| Formula | Space group | System | Functional | Remark | Surface formation energy [J/m^2] |
|---|---|---|---|---|---|
| full-Heusler AlFe2V(331) surface | - | non-spin-polarized | r²SCAN | - | 3.64 |
| AgAs2S2Se4TlZn2(301) surface | I222 | - | r²SCAN | - | 0.38 |
| CoNi(02-21) surface | R-3m | - | r²SCAN | - | 2.51 |
| KTlRe2O8 | P-1 | (110) surface | r²SCAN | - | 0.18 |
| Ir5Sn6Bi | I4mm | (312) surface | r²SCAN | - | 1.12 |
| P2SnTeZn2(101) surface | I-4m2 | - | r²SCAN | - | 0.66 |
| B6CuSe2(010) surface | C2/c | - | r²SCAN | may be polar | 0.46 |
| Hg3BeS4 | I-42m | (114) surface | r²SCAN | - | 0.36 |
| Cl2Cs2F2Pb(110) surface | I4/mmm | - | r²SCAN+rVV10 | - | 0.23 |
| GaHf2SbO8 | Immm | (110) surface | r²SCAN | - | 1.42 |
| Al9Cu5S20Ti(10-1) surface | Cm | - | r²SCAN | - | 0.50 |
| protactinium carbide(100) surface | Fm-3m | - | r²SCAN | - | 1.40 |
| B2FeNi(101) surface | P21/m | - | r²SCAN | - | 2.27 |
| Au2Bi3(20-21) surface | P63/mmc | - | r²SCAN+rVV10 | - | 0.67 |
| GaAl3As4 | P63mc | (20-23) surface | r²SCAN | - | 0.92 |
| As8CdIn4Sn2Zn(30-2) surface | C2 | - | r²SCAN+rVV10 | - | 0.73 |